## B2 ScAg (Pm-3m)
LDA results
N(E) within ~0.4 eV of EF: 1.022 states/eV per atom

## ordered In₀.₇₅Al₀.₂₅As₀.₅Sb₀.₅ (P3m1, #156), +1% [0001] uniaxial strain
GAM results
atomic volume: 33.1 Å³ per atom

## Ir3In (I4/mmm)
vdW-DF-cx results
N(E) within ~0.2 eV of EF: 0.634 states/eV per atom
Fermi velocity averaged over the Fermi surface: 2.610 10⁵ m/s

## Bi6WO12 (R-3), +3% shear strain between [1-100] and [11-20]
r²SCAN results
computed lowest direct band-gap energy E_dir: 2.941 eV